At the DFT (r2SCAN) level, La2FeIn (P4/mmm, No. 123) (remark: doubtful: it relaxed to a cell whose proportions differ from the given one's by over 8%) shows a net moment of 0.4 μB per atom.
At the TM level, Ti3VCrN5 (R3m, No. 160) shows a net moment of 0.2 μB per atom.